interstitial O in amorphous In-Ga oxide (In:Ga = 2:1), at a site where it rests at charge 0 as a peroxide ion, with O bonded to In at 2.10 Å, In at 2.12 Å, and O bonded to In at 2.27 Å, In at 2.33 Å, Fermi level at the conduction band minimum, against ½O2 / HSE06 hybrid DFT (remark: a learned potential made the glass; not checked against measurements, and a related check on crystals missed; a single hole may be bound too weakly; one site in one model) / formation energy in charge state -1 0.94 eV
cubic W (Im-3m), tungsten self-interstitial (W_i), two W atoms sharing one W site, pair axis roughly ∥ ⟨1-22⟩ / DFT (PBEsol) (remark: not checked against measurements) / defect formation energy 10.31 eV
vacant O site near the boundary between non-crystalline Al2O3 and non-crystalline InGaZnO4, with the Fermi level at the a-InGaZnO4 VBM and O2 molecules as reference state, 1.5 Å into a-InGaZnO4 from interface 1, bonds to 1 gallium and 2 indium / r2SCAN meta-GGA (remark: one site in one model; the carrier is trapped on other atoms nearby; not checked against measurements) / defect formation energy in charge state +1 1.97 eV / defect formation energy in charge state 0 3.63 eV
atomic C adsorbed on Mo/N-terminated β-Mo2N(001) / RPBE//rev-vdW-DF2 (remark: the same calculation in rev-vdW-DF2 missed its lab check) / formation energy (reference species: CH4(g), H2(g)) 0.98 eV